[r2SCAN] AlRu2Si [P4/mmm, tetragonal]: formation energy = -0.77 eV per atom
[HSE06] Ni2ScB [P3212, trigonal]: computed gap between filled and empty levels = 0.000 eV
[r2SCAN] In3Zn4La2Mg [C222, orthorhombic], lead atom occupying an indium lattice site (4-fold site), site fraction 1/9: density of states within about 0.4 eV of the Fermi level = 0.341 states/eV per atom
[r2SCAN] AuLaS2 [C2/m, monoclinic], hafnium atom occupying a lanthanum lattice site, site fraction 1/9: substitution energy = 2.57 eV
[LDA] PdY2Ge [P21/m, monoclinic], (001) surface plane, thickness t = 14.5 Å: computed band gap = 0.00 eV
[SCAN+rVV10] chalcopyrite InCuS2 [I-42d, tetragonal], selenium atom occupying a copper lattice site, site fraction 1/8 (remark: doubtful: it includes the strain energy of another functional's geometry): substitution energy = 2.42 eV
[r2SCAN] RuNb3 [Pm-3n, cubic], neutral ruthenium vacancy, 32 atoms per supercell: mean outward shift of the defect site's first shell of neighbours = 0.030 Å, largest shift of a host atom = 0.031 Å
[MACE-MPA-0 (machine-learned potential)] AuCo2Zr2 [P4/mbm, tetragonal], (101) surface plane, thickness t = 10.3 Å: surface energy = 1.79 J/m²
[HSE06] BiPt4Sb3As4 [R3, rhombohedral]: computed band gap = 0.00 eV
[HSE12s] Al4Ag2La3, thin (001)-oriented layer, ~8 Å thick, indexed on the ordered crystal's axes: density of states within about 0.2 eV of the Fermi level = 0.375 states/eV per atom
[vdW-DF3-opt2] IrPdGe2 [Pmn21], (100) surface, 10.9 Å film (remark: doubtful: it includes the strain energy of another functional's geometry): surface energy = 1.73 J/m²
[AM05] CuNi5Te8 [I-4m2], neutral N interstitial, 28-atom cell: density of states within about 0.4 eV of the Fermi level = 0.588 states/eV per atom